Simulation summary

At the r²SCAN ΔSCF on r²SCAN+rVV10 geometries level, a surface Ta atom (bonded to 3 N, and to 2 F of the adsorbate; 0.1 Å above the adsorbate-free surface's top heavy atom) beside reacted MoF6 (split into F4Mo (on Ta) and 2 × F (on Ta)) on bare θ-TaN(0001), ending in Ta (coverage 1.12 per nm²) (remark: its lab check passed, but had no case like this; the surface is metastable, as it has a lower form; its calibration, in a metal, may not carry over; other products may be lower) shows a binding energy of the Ta 4f7/2 photoemission line (zero at the Fermi level, calibrated using one measured line) of 23.28 eV.

According to r²SCAN ΔSCF on r²SCAN+rVV10 geometries, a surface Ta atom (bonded to 10 Ta, and to C of the adsorbate; 0.1 Å above the adsorbate-free surface's top heavy atom; one of 3 alike) beside reacted InMe3 (split into CH3In (on Ta) and 2 × CH3 (on Ta)) on bare Ta(110) surface (coverage 0.81 per nm²) (remark: its lab check passed, but had no case like this; other products may be lower) has a binding energy of the Ta 4f7/2 photoemission line (zero at the Fermi level, calibrated using one measured line) of 22.01 eV, an EB(Ta 4f7/2) − EB(substrate Ta 4f7/2) of 0.44 eV, a Ta 4f7/2 initial-state shift vs. the substrate line of 0.54 eV and a final-state contribution to the Ta 4f7/2 core-level shift relative to the substrate peak of -0.10 eV.

At the HSE06 ΔSCF on r²SCAN+rVV10 geometries level, a Ta atom (in C16H40N4Ta, which has no bond to the surface; bonded to 4 N) of reacted Ta(NtBu)(NEt2)3 (turned into C16H40N4Ta (with H from the slab, with no bond to the surface)) on β-Si3N4(0001) with 6.0 OH and 6.0 NH per nm² (coverage 0.67 per nm²) (remark: its lab check passed, but had no case like this; the surface is metastable, as it has a lower form; its calibration, in a metal, may not carry over; other products may be lower; less sure for a transition metal in a compound) shows a Ta 4f7/2 core ionization energy (relative to the vacuum level of the surface with no adsorbate, calibrated using one experimental peak) of 30.06 eV.

At the PBEsol ΔSCF on r²SCAN+rVV10 geometries level, a Ta atom (bonded to 5 N) of intact adsorbed Ta(NMe2)5 on NiSi(010) (clean surface, Pnma indexing, b = shortest axis) (coverage 0.44 per nm²) (remark: its lab check passed, but had no case like this; the thin slab distorts; the surface is metastable, as it has a lower form; its calibration, in a metal, may not carry over; at best metastable, as a reacted form is lower; less sure for a transition metal in a compound) shows a binding energy of the Ta 4f7/2 photoemission line (zero at the Fermi level, calibrated using one measured line) of 24.75 eV.